Calculations on the HfMoSb4(010) surface (#8) (9.0 Å thin film) with vdW-DF3-opt1 yield a work function of 4.58 eV.

Calculations on Cr3Pt5 (#65) with PBEsol (remark: doubtful) yield a total magnetic moment per atom of 0.36 μB per atom.

With EAM (force field), we obtain for Pt2NiCu3 (#12) a mean atomic volume of 12.1 Å^3/atom.

With HSE06, we obtain for the Ti4NbGa3(101) surface (#140) (11.2 Å thin film) (remark: doubtful: it includes the strain energy of another functional's geometry) a surface energy of 2.02 J/m^2.

With r²SCAN, we obtain for the NiAuSn4(001) surface (#14) (9.9 Å thin film) a surface energy of 0.40 J/m^2.

Calculations on the TaCoCuAl(110) surface (#99) (9.9 Å thin film) with r²SCAN yield an average nearest-neighbor distance of 2.453 Å, a distance between the top and bottom atomic planes of the slab of 8.296 Å and a shortest interatomic contact of 2.349 Å.

Calculations on a neutral Ga vacancy in Ba3GaO5 (I4/mcm) (36-atom cell) with r²SCAN yield a near-Fermi-level density of states (DOS, window half-width ≈ 0.4 eV) of 0.745 states/eV per atom.

Calculations on the Al2Se3(110) surface (#44) (18.1 Å thin film) with BLYP yield an ionization energy of 5.89 eV.

Calculations on the MgAu2AgAl2(10-10) surface (#164) (7.8 Å thin film) with PBEsol yield a work function of 4.52 eV.

With r²SCAN, we obtain for a W_Pt center in Cu3Au-type VPt3 (1/24 substitution) a cell parameter a of 3.900 Å, a mean distance between the dopant and its 12 nearest neighbours of 2.735 Å and a relative variation of the volume per atom of 0.097 %.

With PBEsol+DMFT, we obtain for Hg substituting for Cu in Cu2CoSnSe4 (I-42m) (1 in 8) a maximum PM-phase persistent d-shell moment of 2.815 μB and a maximum instantaneous local moment of a d shell of 2.868 μB.

With LDA, we obtain for a Pb_Sn center in C15b MgCu4Sn (1/4 substitution) a near-Fermi-level density of states (DOS, window half-width ≈ 0.4 eV) of 0.209 states/eV per atom.

With r²SCAN, we obtain for an Ag_i^0 center in Au4Ag7Sb (#12) (36 atoms/cell) a near-Fermi-level density of states (DOS, window half-width ≈ 0.4 eV) of 0.247 states/eV per atom.

Calculations on the WCo2Al(110) surface (#123) (9.6 Å thin film) with r2SCAN+rVV10 yield a work function of 4.81 eV.

Calculations on the (11-20) surface of KOsF6 (R-3) (11.3 Å film) with HSE06 yield a highest spin magnetic moment among all atomic sites of 1.493 μB.

With r²SCAN, we obtain for a Br_O center (site 2 of 5) in Li4MoO5 (#2) (1/20 substitution) (remark: doubtful: differences from other cells or methods may come from unequal k-meshes, smearings or other settings) a highest spin magnetic moment among all atomic sites of 0.549 μB.